Calculated properties

Within PET-MAD-S 1.6+D3(BJ) (machine-learned potential), the aluminum gallium nitride Al4GaN5 (R3m) is found to have a ΔE_f of -1.49 eV/atom.

MnFePtPd5 intermetallic (Pmmm) (cell parameters taken from MnFePtNi5) was studied in LAK, where its net magnetization equals 1.13 Bohr magnetons per atom.

Within PBEsol, the titanium zirconium oxide TiZr2O6 (P-3m1) is found to have a ΔE_f of -3.26 eV/atom.

Rh2NiCu intermetallic (Cm) (-0.75% uniaxial strain parallel to [100]) was studied in PBE, where its average DOS within approximately ±0.2 eV of the Fermi level equals 1.438 states/eV per atom and its avg. Fermi velocity v_F equals 2.041 10⁵ m/s.

Within PBEsol, LaCa intermetallic (P4/mmm) is found to have an average DOS within approximately ±0.2 eV of the Fermi level of 1.570 states/eV per atom and an avg. Fermi velocity v_F of 3.184 10⁵ m/s.

Within r2SCAN, RbBa4Sb3O (I4/mcm) (remark: doubtful: it includes the strain energy of another functional's geometry) is found to have a ΔE_f of -1.52 eV/atom.

Within r2SCAN, Sn2Si3Ge5 (R3m) (remark: doubtful: it includes the strain energy of another functional's geometry) is found to have a ΔE_f of 0.08 eV/atom.

Within GFN1-xTB (tight binding), Ge3Si (R-3m) (+1.5% biaxial strain in the (0001) plane, other dimensions held) (remark: without LO-TO splitting) is found to have a highest optical phonon frequency at Γ of 361 cm^-1.

Sn2PtS5Se (P3m1) (+1% uniaxial strain parallel to [0001]) was studied in PBE+D3(BJ), where its mean transverse normal strain equals -0.107 %.

Al2InGaO6 (R3) (at 2 GPa) was studied in BLYP+D3, where its conduction-band effective mass equals 0.28 m_0.

PdIr3Ge2Si2 (Pm) was studied in SevenNet-l3i5 (machine-learned potential), where its incompressibility equals 153 GPa.

Within PW91, the tungsten titanium oxide WTi3O8 (C222) ((010) plane strained biaxially by -1.5%) is found to have a net magnetization of 0.13 Bohr magnetons per atom.

HfZrSSe3 (P3m1) ((0001) plane strained biaxially by -0.75%) was studied in LDA (remark: doubtful: the gap is so narrow that the bands may be crossed or inverted), where its computed band gap E_g equals 0.05 eV.

Rb5Cl4I (P4/mmm) was studied in PET-OMAD-S (machine-learned potential) (remark: without LO-TO splitting), where its highest optical phonon frequency at Γ equals 160 cm^-1.

LaYO3 (P-3m1) (+3.6% biaxial strain in the (0001) plane, other dimensions held) was studied in LDA (remark: without LO-TO splitting), where its highest optical phonon frequency at Γ equals 537 cm^-1.

the titanium chromium nitride Ti3Cr2N5 (C2/m) ((010) plane strained biaxially by +1.6%) was studied in PBE, where its average DOS within approximately ±0.2 eV of the Fermi level equals 0.378 states/eV per atom, its spin polarisation in the vicinity of the Fermi level equals -9.83 % and its largest atomic spin magnetic moment equals 2.454 μB.